First-principles data

We ran TASK on r²SCAN+rVV10 geometries on 2H-WSe2 (space group P63/mmc) with Ru replacing 4.17% of the W atoms (6.7×10²⁰ cm⁻³) (bulk layered crystal, periodic array of neutral dopants, at the undoped r2SCAN+rVV10 lattice, site symmetry mm2, no spin-orbit coupling) (remark: not checked against measurements; another form is close in energy, and other methods may prefer it) and found that its shift of the valence band edge on doping (aligned at the host's cores) is -0.100 eV, its spectral weight kept by the valence band edge is 84 %, its share of the valence band edge on Ru is 4.9 %, its shift of the conduction band edge on doping (aligned at the host's cores) is 0.011 eV, its spectral weight kept by the conduction band edge is 79 % and its share of the conduction band edge on Ru is 2.8 %.
We ran r²SCAN+rVV10 on a shorted capacitor of polar (Pca21) Hf0.5Zr0.5O2 (001) between Ti-ended TiB2(0001) electrodes (8 cation planes thick, ordered alloy, AlB2-type TiB2 strained to fit the film, abrupt single-domain model, polarization counted from cubic fluorite, polarized from bottom to top, with one O moved from the film's outermost layer into the electrode at the bottom interface, one per 79 Å², neutral cell, planes counted from the interface that the polarization points away from) (remark: not checked against measurements) and found that its defect-induced band shift relative to the Fermi level in cation plane 7 is 0.01 eV and its defect-induced band shift relative to the Fermi level in cation plane 8 is 0.01 eV.
We ran r²SCAN-D4/SMD//B3LYP-D4 on the H2O2 + SiF(OH)2(NHSiH3) reaction yielding SiH3(NH2) + SiF(OH)2(OOH) in water (undissociated molecules at 1 mol/L in pure water, no explicit solvent) (remark: checked against only a few measurements) and found that its Gibbs energy of reaction at 25 °C is -11.1 kJ/mol.
When the etch step (*N)3Si(NH2) + HCl(g) → (*N)2SiCl(NH2) + *NH (HCl breaking the Si-N back bond) on β-Si3N4(10-10) with surface group densities of 4.5 nm⁻² for NH2 and 4.5 nm⁻² for NH (1.32 nm² cell) is calculated with rev-vdW-DF2//r²SCAN+rVV10 (remark: not checked against measurements), the reaction energy (from the separated reactants to the product) is 0.46 eV and the reaction energy (from the separated reactants to the product, at the best site found) is 0.33 eV.
We ran HSE06 hybrid DFT on a Mg dopant on an In site next to a Mg dopant on an In site (MgIn–MgIn) in bixbyite In2O3 (charge -1, spin 1/2, on the In site with 6 O at a mean 2.18 Å and the In site with 6 O at a mean 2.19 Å, about C1 symmetry, nucleus: O with 3 In at 2.14 to 2.20 Å and 1 Mg at 2.18 Å, 2.8 Å from the atom with the most spin) (remark: this charge is never the stable one) and found that its isotropic ¹⁷O hyperfine coupling a is -4.67 MHz, its axial ¹⁷O hyperfine coupling b (A∥ = a + 2b) is -7.10 MHz, its quadrupole coupling eQVzz/h of ¹⁷O is 3.75 MHz, its field-gradient asymmetry η is 0.69, its net spin on the atom (in its Voronoi cell) is 0.038 electrons and its net s spin on the atom (in its PAW sphere) is 0.001 electrons.
We ran DD-PBE0 on HSE06 geometries on a Be dopant on a Si site next to a F interstitial defect (Be_Si–F_i) in 4H-SiC (P63mc) (4H polytype, charge 0, spin 1/2, on the hexagonal site of Si, about Cs symmetry, nucleus: C with 4 Si at 1.88 to 1.89 Å, 2.84 Å from the atom with the most spin) and found that its isotropic ¹³C hyperfine coupling a is 21.3 MHz, its axial ¹³C hyperfine coupling b (A∥ = a + 2b) is 6.12 MHz and its net spin on the atom (in its Voronoi cell) is 0.057 electrons.
When a Co interstitial defect (Co_i) in alpha-Al2O3 (charge 0, spin 1/2, about C1 symmetry, nucleus: Co with 4 O at 1.91 to 2.24 Å and 1 Al at 2.07 Å, part of the defect and with the most spin) is calculated with PBEsol on HSE06 geometries (remark: transition-metal guests' couplings missed their lab check; this charge is never the stable one; the orbital term is left out, and may be large), the isotropic ⁵⁹Co hyperfine coupling a is -300 MHz and the axial ⁵⁹Co hyperfine coupling b (A∥ = a + 2b) is -173 MHz.
We ran r2SCAN meta-GGA on (111) cleavage with Cu replacing Ir atoms at the fracture plane in Ir (Fm-3m) (3.91 Cu per nm² or 1 per 4 primitive cells of the plane, neutral cell, cut between atomic planes 2.22 Å apart) (remark: not checked against measurements) and found that its change in the rigid work of separation per Cu atom (from the pure crystal's) is -0.16 eV, its peak traction (in rigid separation) is 40.0 GPa and its relative change in the peak traction (from the pure crystal's) is -5.8 %.
When Nb diffusing interstitially in CoSi2 (Fm-3m) is calculated with r2SCAN meta-GGA (remark: not checked against measurements), the migration barrier (in all three dimensions) is 2.69 eV and the solution energy at the highest saddle (against bulk Nb) is 2.90 eV.
When the cleavage of AlH(CH3)* into Al(CH3)* and H* on the Al/Cu-terminated (101) surface of θ-phase CuAl2 is calculated with optB88-vdW//rev-vdW-DF2 (remark: this method puts whole depositions too far uphill), the reaction energy (each species adsorbed separately) is -0.05 eV.
We ran HSE06-D3(BJ)//r²SCAN+rVV10 on the reaction Hf(acac)3* + F* + Sn(acac)2(g) → Hf(acac)4* + SnF(acac)(g) at a top Hf atom (originally bonded to 6 F) on HfF4(-111) (1.78 nm² cell) (remark: not checked against measurements; a state may be metastable; crowded by its periodic images) and found that its reaction energy of the ligand's uptake is 0.30 eV.
We ran HSE06 hybrid DFT on a C atom (bonded to 4 Si at 1.83 to 2.18 Å; 3.1 Å from the defect's centre; 1.3 Å into the 4H-SiC from the interface at the Si face (0001) of 4H-SiC) at a C vacancy (charge -2; 3.8 Å into the 4H-SiC from the interface at the Si face (0001) of 4H-SiC) in a stack of SiO2 on 4H-SiC(0001) and (000-1) (remark: one small model of the interface) and found that its intrinsic-atomic-orbital (IAO) charge of C (ground state) is -1.07 e.
When a Zn atom (bonded to 4 O; 3.08 Å from the defect) at an O vacancy with one H 2.3 Å away (charge -1; as H on metal; the missing O was bonded to 1 Ga and 3 Zn; the metals nearest to the vacant site are Ga at 1.5 Å, Zn at 1.7 Å, Zn at 1.7 Å, Zn at 2.6 Å and In at 3.4 Å) in In-Ga-Zn oxide (amorphous, 1:3:6 metal atomic ratio) is calculated with r2SCAN meta-GGA (remark: such values missed their lab check; a learned potential made the glass; metals trap two of the electrons, and in HSE06 such forms are almost never as stable as charge +1), the quadrupole coupling C_Q of ⁶⁷Zn is 8.8 MHz and the field-gradient asymmetry η is 0.66.
We ran r²SCAN on HSE06 geometries on an In dopant on a Ga site next to a Zn dopant on a Ga site (InGa–ZnGa) in GaN (charge 0, spin 1/2, about Cs symmetry, nucleus: Ga with 4 N at 1.93 to 1.96 Å, 1.95 Å from the atom with the most spin, mean of 2 alike) (remark: the isotropic part lacks core polarization; in a test radical the isotropic part was over 25% off the all-electron value) and found that its isotropic ⁶⁹Ga hyperfine coupling a is -63.4 MHz and its axial ⁶⁹Ga hyperfine coupling b (A∥ = a + 2b) is 1.56 MHz.
When the reaction Si-C + HBr → Si-Br + H-C of one molecule with one Si-C bond in amorphous Si40O40N18C10H14 cell representing SiOCN with 11 at.% H (at one 1.88 Å bond picked as typical, with the attacked Si bonded to 2 O, 1 N and 1 C, and the leaving C to 2 H and 2 Si at angles of 106°, 106° and 129° to the bond) is calculated with PBE0-D3(BJ) on r²SCAN+rVV10 geometries (remark: not checked against measurements; the glass is a bond-switching model), the energy of the molecule beside the bond before it reacts (relative to the free gas and the empty glass) is -0.61 eV.
When gold in place of an ruthenium atom in amorphous Ru80P20 (mean over sites) is calculated with PBEsol on r²SCAN geometries (remark: the same calculation in r2SCAN missed its lab check; a learned potential made the glass; sites were chosen for an easy hop of the host's atom), the activation energy of the vacancy hop relative to Ru's own (barrier difference less binding) is -0.77 eV.
When Pt(MeCp)Me3 adsorbed on bare monoclinic HfO2(001) (coverage 0.95 per nm², intact) is calculated with r²SCAN+rVV10 (remark: not checked against measurements; partly dissociated, with a bond stretched by over 18%; the surface is metastable, as it has a lower form; a bond of the surface opens), the adsorption energy (negative if bound) is -2.64 eV.
We ran r2SCAN meta-GGA on a suspended (110)-oriented film, 0.62 nm in thickness, of CoSi (P213) (12 atomic layers, both faces Si-terminated and cut 0.58 Å above the next Co/Si layer, with 3.7 N atoms/nm² adsorbed in an ordered layer on the top face, 300 K, current along [1-10]) (remark: not checked against measurements; magnetic here, unlike the bulk, perhaps spuriously; functionals differ widely on its moments; the adsorbed layer is unstable against desorbing as molecules) and found that its ballistic conductance per width is 1.25 G₀/nm, its ballistic conductance per cross-sectional area is 0.156 ×10¹⁵ S/m², its ratio to the bulk's ballistic conductance per area is 2.36, its ratio to the bulk's conductivity (at the same constant relaxation time) is 3.16, its share of the ballistic conductance in the majority spin channel is 93 % and its ratio to the clean film's ballistic conductance (along the same crystal direction) is 0.964.
When the reactant complex of the gas-phase protolysis Sc(Me-amd)3 + H2O2 → Sc(Me-amd)2(OOH) + HMe-amd (singlet; HMe-amd: N,N'-dimethylacetamidine, Me-amd: N,N'-dimethylacetamidinate) is calculated with ωB97X-D3(BJ), the entropy at 298 K and 1 bar relative to the separated reactants is -182.4 J/(mol K) and the total Hirshfeld charge on the first reactant's atoms is -0.05 e.
When gaseous SiCl2(OMe2) (name: dichloro(dimethyl ether)silicon) is calculated with binary-encounter-Bethe (BEB) theory on Hartree-Fock orbitals with an ωB97M-V threshold (remark: this method missed its lab check), the peak total electron-impact ionization cross section is 16.4 Å².
We ran HISS on an Al vacancy near the interface of pseudomorphic Al0.5Ga0.5N on GaN(0001) (3.5 Å into the Al0.5Ga0.5N from interface 2, the N face, (000-1), of GaN against Al0.5Ga0.5N, at a site bonded to 4 N) (remark: one site in one model; the same calculation in HSE06 missed its lab check) and found that its effective correlation energy U (charge -1) is 0.64 eV and its effective correlation energy U (charge -2) is 0.34 eV.
We ran ωB97X-D3(BJ) on the first-order saddle point along the gas-phase abstraction path from InCl3 + GeH3 to InCl2 + GeH3Cl (doublet path) and found that its magnitude of the imaginary frequency is 184 cm-1, its In-Ge distance (additional bond between the two reactants) is 2.83 Å, its In-Ge Mayer bond order (additional bond between the two reactants) is 0.50, its total Hirshfeld charge on the first reactant's atoms is -0.17 e and its net spin population on the first reactant's atoms is 0.68.
When a Hf dopant on an Al site (HfAl) in AlN (charge 0, spin 1/2, about Cs symmetry, nucleus: Al with 4 N at 1.87 to 1.90 Å, 5.27 Å from the atom with the most spin) is calculated with PBEsol on HSE06 geometries (remark: the isotropic part lacks core polarization), the isotropic ²⁷Al hyperfine coupling a is 23.4 MHz and the axial ²⁷Al hyperfine coupling b (A∥ = a + 2b) is 0.77 MHz.
We ran optB86b-vdW on r²SCAN geometries on vacancy-mediated K diffusion in OsAl (Pm-3m) (on Al's site, paired with a vacancy of Al) (remark: not checked against measurements; activation energies built on it missed their lab check) and found that its migration barrier (in all three dimensions) is 3.95 eV and its top of the highest hop in which the guest moves (above the lowest guest-vacancy pair) is 3.95 eV.